Formula & System & Method & Remark & Result \\
\hline
Si$_2$H$_6$(a) + I(a) → SiH$_3$SiH$_2$(a) + HI(a) reaction on the Si-terminated (10$\bar{1}$1) slab of hexagonal MoSi$_2$ & - & r2SCAN+rVV10//rev-vdW-DF2 & not checked against measurements; the surface itself rearranges; a bond is so stretched that an adsorbate may be little more than its pieces & energy change of the surface reaction, each species adsorbed on its own 0.51 eV \\
CH$_3$_ads → CH$_2$_ads + H_ads on aluminum-terminated Al$_3$Ti(110) & - & optB88-vdW//rev-vdW-DF2 & not checked against measurements & energy change of the surface reaction, each species adsorbed on its own 0.17 eV \\
SiF2I2* -> SiFI2* + F* on PtSi(011) with Si termination, in the b < a < c setting & - & RPBE//rev-vdW-DF2 & not checked against measurements & energy change of the surface reaction, each species adsorbed on its own -1.38 eV \\
clean Mo(110) & reaction Hf(OiPr)4 → C12H27HfO4* + H* (by C-H scission; Hf(OiPr)4 = tetraisopropoxohafnium), 1.54 nm² supercell & RPBE//r2SCAN+rVV10 & not checked against measurements & ΔE, separated reactants → adsorbed products -0.25 eV \\
bare Ru(0001) & reaction triazole → C2H2N3* + H* (by C-H scission; triazole = 1,2,4-triazole), 1.01 nm² cell & rev-vdW-DF2//r2SCAN+rVV10 & not checked against measurements & reaction energy with the products still adsorbed and the surface annealed, referenced to the separated reactants -2.05 eV \\
OH/NH-covered β-Si$_3$N$_4$(0001), with 6.0 OH nm⁻² and 6.0 NH nm⁻² & reaction O-H* + Ru(PhEt)(Et-chd) → O-Ru(PhEt)(Et-chd·H)* (Ru(PhEt)(Et-chd) = (1-ethyl-1,4-cyclohexadiene)(ethylbenzene)ruthenium), 1.50 nm² supercell & rev-vdW-DF2//r2SCAN+rVV10 & not checked against measurements; the slab has a lower form & ΔE, separated reactants → adsorbed products -0.22 eV \\
amorphous Zr2Al2O7 & reaction Al-O + NH3 → Al-NH2 + H-O of one molecule with one Al-O bond, at one 1.96 Å bond picked as typical, with the attacked Al bonded to 5 O, and the leaving O to 1 Al and 2 Zr at angles of 102° and 139° to the bond & PBE0-D3(BJ) on r2SCAN+rVV10 geometries & the same calculation in r2SCAN+rVV10 missed its lab check on reaction energies; a learned potential made the glass; other bonds change too; the search is unsure in glasses with a metal; the attacked bond doesn't fully break & reaction energy ΔE referenced to the isolated molecule and the bare glass, negative if favorable 1.38 eV \\
the reaction NH* → H* + N* on Rh(111) precovered with 7.9 NH per nm² & 1.01 nm² cell & r2SCAN+rVV10//rev-vdW-DF2 & not checked against measurements; the slab's lower magnetic state isn't used & energy change of the surface reaction, each species adsorbed on its own 0.24 eV \\
reaction TiBr4* + SiH3* → TiBr3* + SiH3Br* on Si-terminated C49-TiSi2(021) (axes a < c < b) & - & rev-vdW-DF2 & this method puts whole depositions too far uphill; the surface itself rearranges & energy change of the surface reaction, each species adsorbed on its own -0.08 eV \\
the reaction Ti(NH3)Br4* → Ti(NH2)Br4* + H* on N/Ti-terminated TiN(100) & - & rev-vdW-DF2 & this method puts whole depositions too far uphill & energy change of the surface reaction, each species adsorbed on its own 0.85 eV \\
hydrogenated silicon-rich silicon nitride (SRN, a-SiN:H, H atomic fraction 13%) represented by Si$_{52}$N$_{56}$H$_{16}$ & reaction Si-N + HF → Si-F + H-N of one molecule with one Si-N bond, breaking one 1.85 Å bond, chosen for its low saddle-point energy, between an attacked Si with 4 N ligands and a leaving N linking 3 Si at 110° and 131° to the bond & rev-vdW-DF2 on r2SCAN+rVV10 geometries & the same calculation in r2SCAN+rVV10 missed its lab check on reaction energies; the glass is a bond-switching model; the molecule splits at another bond first & reaction energy ΔE referenced to the isolated molecule and the bare glass, negative if favorable -1.29 eV \\
surface reaction CH$_3$N(CH$_2$)CH$_2$CH$_2$N(CH$_3$)CH$_3$_ads → CH$_3$N(CH$_3$)CH$_2$CH$_2$NCH$_3$_ads + CH$_2$_ads on CoSi$_2$(111), Si termination & - & RPBE//rev-vdW-DF2 & not checked against measurements & energy change of the surface reaction, each species adsorbed on its own -0.56 eV \\